Calculated properties

gas-phase dissociative ionization e⁻ + 2-C4F6 → CF3CC + CF3⁺ + 2 e⁻, parent molecule: hexafluoro-2-butyne
functional: B2GP-PLYP-D3(BJ)//ωB97X-D3(BJ)
remark: this method's mean absolute error is over its lab check's limit
thermodynamic energy threshold E<sub>thr</sub> at 0 K: 14.45 eV

the gas-phase ion-pair formation e⁻ + AlH2(AsH3) → AlH2⁻ + AsH3⁺ + e⁻
functional: B2GP-PLYP-D3(BJ)//ωB97X-D3(BJ)
remark: not checked against measurements
thermodynamic energy threshold E<sub>thr</sub> at 0 K: 9.17 eV

dissociation of an isolated SiF<sub>2</sub>Br<sub>2</sub> molecule into SiFBr<sub>2</sub> and F⁻ upon capture of a free electron
functional: PBE0-D3(BJ)//ωB97X-D3(BJ)
remark: not checked against measurements
thermodynamic energy threshold E<sub>thr</sub> at 0 K: 3.12 eV

electron-impact fragmentation of WH<sub>2</sub> gas into the cation WH⁺ and the atomic anion H⁻
functional: B2GP-PLYP-D3(BJ)//ωB97X-D3(BJ)
remark: not checked against measurements
thermodynamic energy threshold E<sub>thr</sub> at 0 K: 10.22 eV

gas-phase ion-pair formation e⁻ + Si(OMe)3(OCH2CF3) → Si(OMe)3⁺ + OCH2CF3⁻ + e⁻
functional: ωB97M-V//ωB97X-D3(BJ)
remark: not checked against measurements
thermodynamic energy threshold E<sub>thr</sub> at 0 K: 8.97 eV

dissociation of an isolated C<sub>6</sub>HF<sub>5</sub> molecule into C<sub>6</sub>F<sub>5</sub> and H⁻ upon capture of a free electron, parent molecule: pentafluorobenzene
functional: ωB97M-V//ωB97X-D3(BJ)
remark: not checked against measurements
thermodynamic energy threshold E<sub>thr</sub> at 0 K: 4.34 eV

gas-phase dissociative electron attachment e⁻ + TeH(tBu) → Te(tBu)⁻ + H
functional: PBE0-D3(BJ)//ωB97X-D3(BJ)
remark: not checked against measurements
thermodynamic energy threshold E<sub>thr</sub> at 0 K: 0.93 eV

dissociation of an isolated SiHFCl molecule into SiHF and Cl⁻ upon capture of a free electron
functional: r2SCAN-D4//ωB97X-D3(BJ)
remark: not checked against measurements
thermodynamic energy threshold E<sub>thr</sub> at 0 K: 0.18 eV

gas-phase ion-pair formation e⁻ + PtMe → Pt⁻ + CH3⁺ + e⁻
functional: B2GP-PLYP-D3(BJ)//ωB97X-D3(BJ)
remark: not checked against measurements
thermodynamic energy threshold E<sub>thr</sub> at 0 K: 10.78 eV

dissociative electron attachment to gas-phase HfCl(NH<sub>2</sub>)<sub>2</sub> forming NH<sub>2</sub>⁻ and HfCl(NH<sub>2</sub>)
functional: CCSD(T)//ωB97X-D3(BJ)
remark: not checked against measurements; the spin-orbit correction may lower a closed shell slightly too much
thermodynamic energy threshold E<sub>thr</sub> at 0 K: 3.58 eV

dissociative electron attachment to gas-phase C<sub>3</sub>H<sub>8</sub> forming CH<sub>3</sub>⁻ and C<sub>2</sub>H<sub>5</sub>, parent molecule: propane
functional: ωB97M-V//ωB97X-D3(BJ)
remark: not checked against measurements
thermodynamic energy threshold E<sub>thr</sub> at 0 K: 3.71 eV

gas-phase dissociative ionization e⁻ + BH2(NEtMe) → BH(NEtMe) + H⁺ + 2 e⁻
functional: CCSD(T)//ωB97X-D3(BJ)
remark: not checked against measurements
thermodynamic energy threshold E<sub>thr</sub> at 0 K: 18.12 eV

gas-phase dipolar dissociation e⁻ + Ni(OH) → Ni⁺ + OH⁻ + e⁻
functional: r2SCAN-D4//ωB97X-D3(BJ)
remark: not checked against measurements; the double hybrid and the other functionals disagree
thermodynamic energy threshold E<sub>thr</sub> at 0 K: 10.09 eV

the gas-phase dissociative electron attachment e⁻ + H2NO → NH2⁻ + O
functional: B2GP-PLYP-D3(BJ)//ωB97X-D3(BJ)
remark: not checked against measurements
thermodynamic energy threshold E<sub>thr</sub> at 0 K: 3.06 eV

gas-phase dissociative electron attachment e⁻ + NiH(acac) → Ni(acac)⁻ + H, acac: acetylacetonato
functional: r2SCAN-D4//ωB97X-D3(BJ)
remark: not checked against measurements
thermodynamic energy threshold E<sub>thr</sub> at 0 K: 2.02 eV

the gas-phase dissociative ionization e⁻ + GaCl2Br → GaCl2 + Br⁺ + 2 e⁻
functional: PBE0-D3(BJ)//ωB97X-D3(BJ)
remark: not checked against measurements
thermodynamic energy threshold E<sub>thr</sub> at 0 K: 15.26 eV

gas-phase DI channel e⁻ + InHFCl → 2e⁻ + InHCl⁺ + F
functional: PBE0-D3(BJ)//ωB97X-D3(BJ)
remark: not checked against measurements
thermodynamic energy threshold E<sub>thr</sub> at 0 K: 12.03 eV

gas-phase DI channel e⁻ + CF<sub>3</sub>COF → 2e⁻ + CF<sub>3</sub>CO⁺ + F, parent molecule: trifluoroacetyl fluoride
functional: ωB97M-V//ωB97X-D3(BJ)
thermodynamic energy threshold E<sub>thr</sub> at 0 K: 13.65 eV

gas-phase DI channel e⁻ + SiFCl<sub>2</sub>Br → 2e⁻ + SiFCl<sub>2</sub>⁺ + Br
functional: r2SCAN-D4//ωB97X-D3(BJ)
remark: not checked against measurements
thermodynamic energy threshold E<sub>thr</sub> at 0 K: 12.23 eV

gas-phase dissociative electron attachment e⁻ + SnF4(NMe3) → SnF3(NMe3)⁻ (as loosely held pieces) + F
functional: B2GP-PLYP-D3(BJ)//ωB97X-D3(BJ)
remark: not checked against measurements
thermodynamic energy threshold E<sub>thr</sub> at 0 K: 1.58 eV

gas-phase OH⁺ formation via e⁻ + SO(OH)<sub>2</sub> → SO(OH) + OH⁺ + 2e⁻, parent molecule: sulfurous acid
functional: r2SCAN-D4//ωB97X-D3(BJ)
remark: not checked against measurements
thermodynamic energy threshold E<sub>thr</sub> at 0 K: 15.98 eV

dissociation of an isolated TiClBr<sub>2</sub> molecule into TiBr<sub>2</sub> and Cl⁻ upon capture of a free electron
functional: ωB97M-V//ωB97X-D3(BJ)
remark: not checked against measurements
thermodynamic energy threshold E<sub>thr</sub> at 0 K: 0.72 eV

gas-phase dissociative ionization e⁻ + AsHEt → AsEt⁺ + H + 2 e⁻
functional: ωB97M-V//ωB97X-D3(BJ)
remark: not checked against measurements
thermodynamic energy threshold E<sub>thr</sub> at 0 K: 11.24 eV

gas-phase dissociative electron attachment e⁻ + SiH2(NsBu2) → SiH(NsBu2)⁻ + H
functional: r2SCAN-D4//ωB97X-D3(BJ)
remark: not checked against measurements
thermodynamic energy threshold E<sub>thr</sub> at 0 K: 2.00 eV

the gas-phase dissociative ionization e⁻ + GaMe(NCO) → Ga(NCO) + CH3⁺ + 2 e⁻
functional: B2GP-PLYP-D3(BJ)//ωB97X-D3(BJ)
remark: not checked against measurements
thermodynamic energy threshold E<sub>thr</sub> at 0 K: 10.67 eV

gas-phase DI channel e⁻ + ReCl<sub>2</sub> → 2e⁻ + ReCl⁺ + Cl
functional: ωB97M-V//ωB97X-D3(BJ)
remark: not checked against measurements
thermodynamic energy threshold E<sub>thr</sub> at 0 K: 12.39 eV

dissociative (e,2e) reaction of gas-phase NiOI leading to neutral NiI and the O⁺ ion
functional: r2SCAN-D4//ωB97X-D3(BJ)
remark: not checked against measurements; the double hybrid and the other functionals disagree
thermodynamic energy threshold E<sub>thr</sub> at 0 K: 17.73 eV

neutral loss of OH on electron ionization of gaseous ZrF<sub>3</sub>(OH) (products: ZrF<sub>3</sub>⁺ + OH + 2 e⁻)
functional: PBE0-D3(BJ)//ωB97X-D3(BJ)
remark: not checked against measurements
thermodynamic energy threshold E<sub>thr</sub> at 0 K: 13.30 eV

gas-phase dissociative ionization e⁻ + Ti(NHMe)(OMe)3 → Ti(NHMe)(OMe)2⁺ + OCH3 + 2 e⁻
functional: PBE0-D3(BJ)//ωB97X-D3(BJ)
remark: not checked against measurements
thermodynamic energy threshold E<sub>thr</sub> at 0 K: 10.20 eV

the gas-phase dissociative ionization e⁻ + TMDSO → CH3SiHOSiH(CH3)2 + CH3⁺ + 2 e⁻, parent molecule: 1,1,3,3-tetramethyldisiloxane
functional: PBE0-D3(BJ)//ωB97X-D3(BJ)
remark: not checked against measurements
thermodynamic energy threshold E<sub>thr</sub> at 0 K: 13.81 eV

gas-phase dissociative electron attachment e⁻ + P(OMe) → P + OCH3⁻
functional: PBE0-D3(BJ)//ωB97X-D3(BJ)
remark: not checked against measurements
thermodynamic energy threshold E<sub>thr</sub> at 0 K: 1.84 eV

gas-phase dissociative ionization e⁻ + GaMe(NMe3) → Ga(NMe3) + CH3⁺ + 2 e⁻
functional: ωB97M-V//ωB97X-D3(BJ)
remark: not checked against measurements
thermodynamic energy threshold E<sub>thr</sub> at 0 K: 12.42 eV